1. AuI4Na5 (space group I4/mmm): DFT-r2SCAN total magnetic moment per atom 0.00 μ_B/atom
2. CrF3 (space group Imma): r2SCAN+U formation energy per atom -3.03 eV/atom [expt.: CrF3 (R-3c): formation enthalpy = -1159 kJ/mol, or -3.003 eV/atom (298 K)]
3. Ag2Re4O13 (space group P2/m): DFT-PBEsol total magnetic moment per atom 0.00 μ_B/atom
4. InO6Pb2Ta (space group Fm-3m): DFT-HSE06 theoretical band-gap energy 3.73 eV
5. B3GdW (space group P2_1/m): DFT-r2SCAN formation energy per atom -0.56 eV/atom
6. RbF (space group Pm-3m): G0W0 with spin-orbit coupling theoretical band-gap energy 10.75 eV [expt.: RbF (Fm-3m): band gap = 10.4 eV]
7. MnFe4Si3 (space group Im-3m): DFT-PBE density ρ 7.06 g cm⁻³, formation energy with respect to competing phases -19 meV/atom, crystal binding energy relative to isolated atoms 5.10 eV/atom, electronic DOS g(E_F) 0.34 per eV per atom
8. Li4N2Zn (space group R-3m): DFT-HSE06 mean atomic volume 10.2 Å³/atom
9. AlBaF6Rb (space group P6_3mc): DFT-r2SCAN formation energy per atom -3.85 eV/atom
10. Ba3In2P4 (space group C2/c): DFT-PBE mean atomic volume 30.6 Å³/atom
11. C4CuNa3 (space group R32): DD-r2SCANH with spin-orbit coupling offset of the lowest direct gap above the band gap computed with DD-r²SCANH 0.24 eV
12. Cr2F18K3Ni4 (space group C2): r2SCAN+U+rVV10 (remark: the magnetic order is undecided) maximum local moment m_max 2.41 μ_B, volume magnetization μ_0M 0.27 T, energy of the lowest non-ferromagnetic order relative to the ferromagnetic state -2 meV per magnetic atom
13. C2CsN3 (space group P1): r2SCAN+rVV10 formation energy per atom -0.28 eV/atom
14. LaMn2NaSi2 (space group P4mm): DFT-r2SCAN formation energy per atom -0.39 eV/atom
15. Ag2InLi4 (space group Cmmm): DFT-PBEsol total magnetic moment per atom 0.00 μ_B/atom
16. Pt6SiSn2 (space group P-62m): DFT-r2SCAN bulk modulus 182 GPa
17. K3Mo10O30 (space group C2/m): r2SCAN+rVV10 density ρ 4.36 g cm⁻³, formation energy with respect to competing phases 5 meV/atom, crystal binding energy relative to isolated atoms 5.63 eV/atom, electronic DOS g(E_F) 0.09 per eV per atom
18. CaEu4F10 (space group Immm): DFT-r2SCAN mean atomic volume 15.7 Å³/atom
19. Li2MnSe4Sn (space group Pmn2_1): r2SCAN+rVV10 total magnetic moment per atom 0.00 μ_B/atom
20. Hf5S12Sn2 (space group P2/m): DFT-PBE formation energy per atom -1.32 eV/atom
21. CrMn3O8Rb (space group P2/m): r2SCAN+rVV10 density ρ 3.77 g cm⁻³, formation energy with respect to competing phases 49 meV/atom, crystal binding energy relative to isolated atoms 5.08 eV/atom
22. BiF6Li3 (space group Cc): DFT-r2SCAN density ρ 5.52 g cm⁻³, formation energy with respect to competing phases 48 meV/atom, crystal binding energy relative to isolated atoms 4.13 eV/atom
23. CaMgP2Sr (space group Cmc2_1): DFT-HSE06 theoretical band-gap energy 2.11 eV
24. FeSi-type AlPd, compare: mixture: RPBE V_0 (RPBE) 15.07 Å³/atom, E_form (GGA-RPBE) -0.881 eV/atom [expt.: AlPd (phase not stated): formation enthalpy = -180 kJ/mol]